First-principles data

Crystal & Symmetry & System & Method & Remark & Result \\
\hline
Ca5Ag2Cd & Fmmm & In substituting for Ag, 1 in 8 & DFT (r2SCAN) & - & a-axis length 11.46 Å; b-axis lattice constant 11.47 Å; c-axis lattice parameter 14.97 Å; mean dopant-site bond length (CN = 9) 3.205 Å; volume change per atom 1.128 % \\
NiAg2CuO4 & P2/m, No. 10 & Fe-for-Ni substitution, substituted fraction x = 1/4 & DFT (PBEsol) & doubtful & a-axis length 5.224 Å; b-axis lattice constant 2.878 Å; c-axis lattice parameter 6.286 Å; mean dopant-site bond length (CN = 6) 1.875 Å; volume change per atom 0.028 % \\
Ag2HgGeSe2Te2 & C2, No. 5 & Na-for-Ag substitution, substituted fraction x = 1/8 & DFT (r2SCAN) & - & a-axis length 13.76 Å; b-axis lattice constant 6.153 Å; c-axis lattice parameter 6.105 Å; mean dopant-site bond length (CN = 4) 2.900 Å; volume change per atom 0.647 % \\
Pt9Zn2Sn & P4/mmm, No. 123 & Cu-for-Pt substitution (site 1 of 4), substituted fraction x = 1/18 & DFT (r2SCAN) & - & a-axis length 3.950 Å; c-axis lattice parameter 11.66 Å; mean dopant-site bond length (CN = 12) 2.795 Å; volume change per atom -0.807 % \\